β-Si3N4, Zn-for-Si substitution, neutral, 2 unpaired electrons, 1e20 defects/cm³, averaged over directions
functional: r2SCAN + T-matrix and Boltzmann transport
remark: this method missed its lab check; leaves out scattering by the defect's spin or reorientation; may not be converged in the phonon mesh; this method makes the pure crystal's conductivity far too high; the force constants are rough; sensitive to a small gap between the defect's levels
added thermal resistivity at 300 K: 10 m K/kW